formula; symmetry; system; method; remark; result
Mg2V2O7 (magnesium pyrovanadate); P-1, no. 2; missing oxygen atom, 2i site at (0.32, 0.26, 0.23); DD-RSH-CAM; further charges may be stable; emission FWHM at 300 K for electron capture in charge state +2 0.91 eV
Mg3Nb2O8; Cmce; Li on Mg's site, site 8e at 0.25 0.13 0.25; r²SCAN with HSE06 band edges; further charges may be stable; emission FWHM at 300 K for electron capture in charge state 0 0.73 eV
Sn(IO3)4 (tin(IV) iodate); P-1, no. 2; interstitial lithium; r²SCAN+rVV10 with HSE06 band edges; further charges may be stable; free-to-bound emission linewidth at 300 K (hole capture in charge state 0) 0.74 eV
HfS2 (hafnium disulphide); P63/mmc, no. 194; phosphorus atom occupying a sulfur lattice site; r²SCAN+rVV10 with HSE06 band edges; -; emission FWHM at 300 K for electron capture in charge state 0 0.40 eV
Cd3ZnSe4; P-43m, no. 215; selenium interstitial; r²SCAN+rVV10 with HSE06 band edges; -; emission FWHM at 300 K for electron capture in charge state +1 0.27 eV
Ca3AlP3; Pnma, no. 62; missing phosphorus atom, crystallographic site 4c, frac. coords. [0.24, 0.25, 0.63]; r²SCAN with HSE06 band edges; further charges may be stable; emission FWHM at 300 K for electron capture in charge state +2 0.40 eV
H-type lanthanum disilicate; -; nitrogen atom occupying an oxygen lattice site, 2i site at (0.3, 0.9, 0.98); DFT-HSE06; -; emission FWHM at 300 K for electron capture in charge state 0 0.81 eV
Ge4SeS3; P-1, no. 2; gallium atom occupying a germanium lattice site, 2i site at (0.38, 0.25, 0.88); DD-RSH-CAM; -; emission FWHM at 300 K for electron capture in charge state 0 0.38 eV
Na2Ba2UO2S4; P-1; F on O's site; r²SCAN with HSE06 band edges; -; emission FWHM at 300 K for electron capture in charge state +1 0.46 eV
2H-aluminum nitride; -; aluminum interstitial; r²SCAN with HSE06 band edges; -; free-to-bound emission linewidth at 300 K (hole capture in charge state +2) 0.87 eV
BaGaF5; P212121, no. 19; zinc atom occupying a gallium lattice site; r²SCAN with HSE06 band edges; "further charges may be stable; Its formation energy is below zero at every Fermi level, so either the crystal takes up this defect in bulk, or a competing phase that would limit it isn't listed"; emission FWHM at 300 K for electron capture in charge state 0 0.82 eV
Rb2WO4; C2/m; Co on W's site; r²SCAN with HSE06 band edges; -; free-to-bound emission linewidth at 300 K (hole capture in charge state -2) 0.66 eV